Calculated properties

| formula | space group | functional | result |
|---|---|---|---|
| Mg2CdZnS4 | Amm2 | PET-OMAD-S+D3(BJ) (machine-learned potential) | arithmetic mean of the Voigt and Reuss shear moduli 18.75 GPa; E_VRH 51.33 GPa; Hill-averaged Poisson ratio 0.369; aggregate compressional wave velocity VP 5.140 km s⁻¹; polycrystalline shear wave velocity 2.344 km s⁻¹; Debye temperature ΘD from the average sound velocity 282.6 K |
| TiCu5Sb | P4/mmm | PET-OMat-S (machine-learned potential) | arithmetic mean of the Voigt and Reuss shear moduli 22.23 GPa; E_VRH 62.20 GPa; second-order elastic constant C11 111.7 GPa; second-order elastic constant C12 94.39 GPa; second-order elastic constant C13 92.35 GPa; second-order elastic constant C33 152.1 GPa |
| ordered FrRb3Te1.5Se0.5 | Fmm2 | PET-MAD-S 1.6 (machine-learned potential) | arithmetic mean of the Voigt and Reuss shear moduli 5.16 GPa; E_VRH 13.59 GPa; highest Gamma-point phonon wavenumber of the calculated cell 97.10 1/cm; mixing energy relative to FrRb3Te2 and FrRb3Se2 in the P-4m2 structure 4.697 meV per atom; Hill-averaged Poisson ratio 0.318; aggregate compressional wave velocity VP 2.256 km s⁻¹ |
| Sr2LaTaO6 | R-3 | MACE-MPA-0 (machine-learned potential) | arithmetic mean of the Voigt and Reuss shear moduli 51.85 GPa; E_VRH 135.7 GPa; second-order elastic constant C11 211.4 GPa; second-order elastic constant C12 99.02 GPa; second-order elastic constant C13 67.05 GPa; second-order elastic constant C33 185.4 GPa |
| Mg3Mo2WRh6 | Cmmm | SevenNet-l3i5 (machine-learned potential) | arithmetic mean of the Voigt and Reuss shear moduli 50.68 GPa; E_VRH 135.6 GPa; highest Gamma-point phonon wavenumber of the calculated cell 306.7 1/cm; mixing energy relative to MgWRh2 and MgMoRh2 in the P4/mmm structure -9.408 meV per atom; Hill-averaged Poisson ratio 0.338; aggregate compressional wave velocity VP 4.642 km s⁻¹ |
| PbCd2SSe2 | P3m1 | GGA-PBEsol | arithmetic mean of the Voigt and Reuss shear moduli 29.19 GPa; E_VRH 76.65 GPa; second-order elastic constant C11 104.8 GPa; second-order elastic constant C12 48.51 GPa; second-order elastic constant C13 52.01 GPa; second-order elastic constant C33 100.5 GPa |
| CdB2TiO6 | R-3 | SevenNet-0 (machine-learned potential) | arithmetic mean of the Voigt and Reuss shear moduli 52.97 GPa; E_VRH 139.7 GPa; second-order elastic constant C11 273.6 GPa; second-order elastic constant C12 105.7 GPa; second-order elastic constant C13 82.26 GPa; second-order elastic constant C33 140.1 GPa |
| PbGaAlTe4 | P4/nbm | GGA-PBEsol | arithmetic mean of the Voigt and Reuss shear moduli 17.47 GPa; E_VRH 44.31 GPa; second-order elastic constant C11 44.94 GPa; second-order elastic constant C12 25.89 GPa; second-order elastic constant C13 18.35 GPa |